Simulation summary

* RaFeCm2S5 (I4cm): r2SCAN meta-GGA nearest neighbours (Fe–S) 2.25 Å, nearest neighbours (Cm–S) 2.76 Å, nearest neighbours (Ra–S) 3.39 Å
* CuNb3O8 (P21/c), Nb on Cu's site, in the growth that favours it most: r2SCAN with HSE06 band edges formation energy with Fermi level at valence band top (charge +4) -0.41 eV, formation energy with Fermi level at valence band top (charge +3) 0.66 eV, formation energy with Fermi level at valence band top (charge +2) 1.82 eV, formation energy with Fermi level at valence band top (charge 0) 4.50 eV
* ScIrAl2 (Cmcm): r2SCAN meta-GGA field gradient Vzz (Ir) -7.75 ×10²¹ V/m², field gradient's asymmetry (Ir) 0.03
* argyrodite-type Ag7AsS6, structure relaxed at the r²SCAN level: G0W0@r2SCAN computed least direct gap 1.68 eV